First-principles data

PBEsol gives intermetallic Ti6NbMoCu4 in Pmmm, No. 47 (2/2 superlattice) a mean distance from Nb to its 14 nearest neighbours of 2.898 Å. r2SCAN gives ordered Ta0.5Nb0.5Pd in Pccm, No. 49 (2/2 superlattice) a mean distance from Nb to its 14 nearest neighbours of 2.983 Å.